Computed values

Br7Cs3Sr2 in I4/mmm / r2SCAN+rVV10 / cell volume per atom 42.7 A^3/atom
Sc3Hf4TaN8 in R-3m / r2SCAN / closest Hf–N contact distance 2.23 Å / closest Sc–N contact distance 2.25 Å / closest Ta–N contact distance 2.25 Å
O6ScSr2Ta in P21/c / r2SCAN / hull distance 0.0 meV per atom / E_coh per atom 6.76 eV atom⁻¹ / density 6.30 g/cm³ / heat of formation with spin-orbit effects included -3.501 eV atom⁻¹
Nb2Ni3Se8 in Pbam / r2SCAN + spin-orbit coupling / valence-band spin-splitting energy 0.00 meV / k-linear spin-splitting coefficient of the valence band 0.00 eV Å / conduction-band spin splitting 0.00 meV / linear spin-splitting coefficient of the conduction band 0.00 eV Å